Computed values

Ti2PtNiGe2 (P-4m2) by GW (G0W0 from r²SCAN) => calculated largest energy gap near the Fermi level 0.797 eV, calculated energy separation between the highest filled and lowest empty states 0.797 eV
BaCaMgAu2 (I-4m2), Zn on the Mg site, sublattice concentration 1/5 by r²SCAN+SOC (remark: doubtful: it includes the strain energy of another functional's geometry) => substitution energy 0.2 eV
Hf2Ti5N7 (R-3m) by rev-vdW-DF2 => density of states within about 0.4 eV of the Fermi energy 0.401 states/eV per atom
Co7Ge3Si (P3m1), Cu on the Co site (next to 6 Co, 2 Ge and 3 Si), sublattice concentration 1/21 by r²SCAN+rVV10 (remark: doubtful: it includes the strain energy of another functional's geometry) => substitution energy 0.2 eV